Calculated properties

Calculations on YAg4Al2 (I4/mmm) with r2SCAN meta-GGA yield a formation energy of -0.25 eV per atom.
In experiments on Co2SiO4 (Pnma), the formation enthalpy is -353 kcal/mol (single crystal, 298 K). Calculations on Co2SiO4 (Imma) with r2SCAN+U yield a formation energy of -2.05 eV per atom.
With r2SCAN+rVV10, we obtain for Ba2CaB6O12 (R-3) a formation energy of -2.96 eV per atom.
Calculations on CuNi3O4 (Cmmm) with r2SCAN+U yield a formation energy of -1.09 eV per atom.
Calculations on Y2P4O13 (C2221) with r2SCAN meta-GGA yield a formation energy of -2.91 eV per atom.
With r2SCAN meta-GGA, we obtain for CaAuSb (P6_3mc) a formation energy of -0.92 eV per atom.
With r2SCAN+rVV10, we obtain for BaSnF6 (R-3) a formation energy of -3.42 eV per atom.
With r2SCAN meta-GGA, we obtain for Ag3Hf2F14 (P-1) a formation energy of -2.75 eV per atom.
Calculations on Mn3Zn5 (Cmmm) with r2SCAN meta-GGA yield a formation energy of -0.09 eV per atom.
Calculations on ZrNbSn (I4/mmm) with r2SCAN meta-GGA yield a formation energy of -0.47 eV per atom.
Calculations on LaIrO3 (Pnma) with r2SCAN meta-GGA yield a formation energy of -2.23 eV per atom.
With r2SCAN+D4, we obtain for P4O3S6 (P2_1/m) a formation energy of -0.83 eV per atom.